Computed values

Task: estimate the r2SCAN result for BiAu₆Pd₅ (Immm, No. 71).
Answer: unscreened plasma energy of the conduction electrons 3.89 eV, plasmonic FOM (−Re ε/Im ε) at 633 nm 0.55, percentage of solar radiation absorbed by an opaque slab 33 %, T_lum (film thickness 10 nm) 28 %, spectral width of the hyperbolic regime 0.00 eV and interband ε2 averaged over 800–2500 nm 58